DFT results

## substitutional Cu at the W site 1.2 Å below the Si-terminated (112) surface of tetragonal WSi₂
r2SCAN+rVV10 on rescaled rev-vdW-DF2 geometries results
remark: the same calculation in rev-vdW-DF2 missed its lab check on pure metals
formation energy of substitutional Cu on the W site (referenced to the elemental solids): 2.18 eV
solute segregation energy (zero at the corresponding site 5.1 Å deep, negative where this site is more stable): -0.44 eV

## substitutional sulfur impurity on a host site 2.2 Å below the stepped (211) face of iridium
RPBE on rescaled rev-vdW-DF2 geometries results
remark: the same calculation in rev-vdW-DF2 missed its lab check on pure metals; metastable, as the impurity lies over 1 eV lower away from the site
reaction energy for substituting S for Ir, consuming H₂S(g) and releasing H₂(g) and Ir(s): 2.35 eV
solute segregation energy (zero at the corresponding site 4.6 Å deep, negative where this site is more stable): -0.58 eV

## O in place of one Si atom 0.6 Å below the Si-terminated hexagonal MoSi2(10-11) surface, O relaxes off the site
r2SCAN+rVV10 on rescaled rev-vdW-DF2 geometries results
remark: the same calculation in rev-vdW-DF2 missed its lab check on pure metals; metastable, as the impurity lies lower away from the site
reaction energy for substituting O for Si, consuming H₂O(g) and releasing H₂(g) and Si(s): 0.53 eV
solute segregation energy (zero at the corresponding site 4.5 Å deep, negative where this site is more stable): -2.57 eV

## B replacing one Ni atom at a depth of 0.7 Å in Ni-terminated δ-Ni₂Si(100), axes b < a < c
rev-vdW-DF2 results
remark: this method missed its lab check on pure metals; the clean slab may be magnetic
E_sub (B from BH₃(g) − 3/2 H₂(g), Ni to FM bulk Ni): 0.07 eV

## Cu_Ta substitutional defect in amorphous Ta₅₀C₂₅N₂₅, mean over sites
DFT (r2SCAN) results
remark: not checked against measurements; a learned potential made the glass
substitutional defect formation energy (bulk Cu and bulk Ta reservoirs): 1.94 eV

## one Cl atom in Ru(0001) (substitutional site, top surface layer), Cl relaxes off the site
r2SCAN+rVV10 on rescaled rev-vdW-DF2 geometries results
remark: the same calculation in rev-vdW-DF2 missed its lab check on pure metals
E_sub (Cl from HCl(g) − ½H₂(g), Ru to Ru(s)): -0.31 eV
solute segregation energy (zero at the corresponding site 4.2 Å deep, negative where this site is more stable): -4.84 eV

## Hf in place of one Si atom 3.0 Å below the Si-terminated NiSi2(111) surface
RPBE on rescaled rev-vdW-DF2 geometries results
remark: the same calculation in rev-vdW-DF2 missed its lab check on pure metals
formation energy of substitutional Hf on the Si site (referenced to the elemental solids): -0.24 eV
solute segregation energy (zero at the corresponding site 4.6 Å deep, negative where this site is more stable): -0.32 eV

## substitutional Pt impurity at a lattice site 2.2 Å beneath the (0001) surface of Ti
BEEF-vdW on rescaled rev-vdW-DF2 geometries results
remark: the same calculation in rev-vdW-DF2 missed its lab check on pure metals; magnetic, but relaxed without spin
formation energy of substitutional Pt on the Ti site (referenced to the elemental solids): -1.40 eV
solute segregation energy (zero at the corresponding site 4.5 Å deep, negative where this site is more stable): 0.28 eV

## single Ru_Co defect in the first atomic layer of CoSi₂(110) (Co/Si termination)
RPBE on rescaled rev-vdW-DF2 geometries results
remark: the same calculation in rev-vdW-DF2 missed its lab check on pure metals
E_sub (Ru from Ru(s), Co to FM Co(s)): -0.12 eV
solute segregation energy (zero at the corresponding site 3.8 Å deep, negative where this site is more stable): -0.83 eV

## Cl in place of one Si atom in the top plane of the Co/Si-terminated CoSi(100) surface, Cl relaxes off the site
RPBE on rescaled rev-vdW-DF2 geometries results
remark: the same calculation in rev-vdW-DF2 missed its lab check on pure metals; the clean slab may be magnetic
E_sub (Cl from HCl(g) − ½H₂(g), Si to Si(s)): 0.84 eV

## P in place of one Rh atom 5.2 Å below the Rh(110) surface
rev-vdW-DF2 results
remark: this method missed its lab check on pure metals
E_form(P_Rh) with respect to PH₃(g) − 3/2 H₂(g) and solid Rh: -0.58 eV

## one O-for-Al substitution 1.1 Å deep in Al₃Ti(110) with Al termination, O relaxes off the site
rev-vdW-DF2 results
remark: this method missed its lab check on pure metals; metastable, as a structure with a displaced host atom lies lower
reaction energy for substituting O for Al, consuming H₂O(g) and releasing H₂(g) and Al(s): 0.20 eV
solute segregation energy (zero at the corresponding site 4.0 Å deep, negative where this site is more stable): -0.48 eV

## single Cl-for-Zr substitution 4.3 Å under the terminating Si plane of ZrSi₂(021), axes c < a < b, Cl relaxes off the site
RPBE on rescaled rev-vdW-DF2 geometries results
remark: the same calculation in rev-vdW-DF2 missed its lab check on pure metals
E_sub (Cl from HCl(g) − ½H₂(g), Zr to Zr(s)): 6.41 eV
solute segregation energy (zero at the corresponding site 4.6 Å deep, negative where this site is more stable): 0.65 eV

## Cu on Zr's site in amorphous ZrB2, mean over sites
DFT (r2SCAN) results
remark: not checked against measurements; a learned potential made the glass
substitutional defect formation energy (bulk Cu and bulk Zr reservoirs): 2.54 eV

## ferromagnetic Ni(100) with one Ni atom at a depth of 1.7 Å replaced by P
r2SCAN+rVV10 on rescaled rev-vdW-DF2 geometries results
remark: the same calculation in rev-vdW-DF2 missed its lab check on pure metals
E_sub (P from PH₃(g) − 3/2 H₂(g), Ni to FM bulk Ni): -1.02 eV
solute segregation energy (zero at the corresponding site 5.2 Å deep, negative where this site is more stable): 0.10 eV

## substitutional P at a top-layer Ru site of Al/Ru-terminated RuAl(110)
r2SCAN+rVV10 on rescaled rev-vdW-DF2 geometries results
remark: the same calculation in rev-vdW-DF2 missed its lab check on pure metals; the slab may have a lower magnetic state
E_form(P_Ru) with respect to PH₃(g) − 3/2 H₂(g) and solid Ru: -0.98 eV
solute segregation energy (zero at the corresponding site 4.2 Å deep, negative where this site is more stable): -1.88 eV